## hedyphane (Ca₂Pb₃As₃O₁₂Cl)
MACE-MPA-0 (machine-learned potential) results
bulk modulus K: 58 GPa

## Sc₃HfC₂Sb₂ (space group P3m1)
DFT (PBEsol) results
bulk modulus K: 115 GPa

## Mg₃MnSn₂Br₁₈ (space group P1̄)
MACE-MPA-0 (machine-learned potential) results
bulk modulus K: 17 GPa

## BaPtBi (space group P63/mmc)
PET-MAD-S 1.6 (machine-learned potential) results
bulk modulus K: 52 GPa